crystal  case  method  remark  segregation energy from its most stable site in bulk NiAl (negative if bound) (mean per solute atom) [eV]
oxygen at an asymmetric Σ75 (3 -4 0)/(2 -11 10) grain boundary with a misorientation of 52.2° in CsCl-type NiAl  lowest arrangement found, 1.63 solute atoms per nm²  RPBE  not checked against measurements; the solute changed the boundary's structure; a lower structure may exist; may depend on the cell's size  -2.45